Formula & System & Functional & Remark & Monolayer formation energy per molecule from the uncoated substrate and the vapor (negative values favorable) [eV] \\
\hline
bare Cu(100) & ordered monolayer of the thiol C4H10S (R-SH → RS* + ½ H2, R = butyl), 5.26 molecules per nm², 2 per cell & optB88-vdW on rev-vdW-DF2 geometries & not checked against measurements; without the metal adatoms that real thiolates bind & -1.74 \\